In2Al3P3S3 [Pmm2, No. 25]; DFT-PBEsol; average electron effective mass: 0.31 m0
CuI2Br [P21/m, No. 11]; PBEsol+D3; average electron effective mass: 1.65 m0